Computed values

filled skutterudite NpFe4P12 / r²SCAN / calculated energy band gap: 0.32 eV